Task: estimate the r2SCAN+U result for lithium cobalt orthosilicate (Pmn2_1).
Answer: energy of formation -2.45 eV per atom

Task: estimate the r2SCAN result for Al4Sb2O9 (Pbam).
Answer: electrons per atom (filled shells, O 2p) 5.1 and band centre from the valence band top (filled shells, O 2p) -3.29 eV

Q: What does r2SCAN+rVV10 shifted to the HSE06 gap give for potassium bismuth uranium sulfide (K3Bi3US8) (R-3m)?
A: The refractive index at 589 nm (across c) is 2.65 and the refractive index at 589 nm (along c) is 2.35.

Task: estimate the r2SCAN result for lanthanum nickel arsenide (La2Ni3As4) (P-4m2).
Answer: permittivity at 633 nm (ε1) 0.18 and permittivity at 633 nm (ε2) 14